DFT results

The (101) surface plane of Ca$_2$NF (calcium nitride fluoride) [#141] was studied in DD-RSH-CAM, as a correction to r²SCAN (remark: about 0.7 eV more on a face of like energy), where its ionisation energy by DD-RSH-CAM at the most stable face equals 2.86 eV and its electron affinity by DD-RSH-CAM equals -0.73 eV.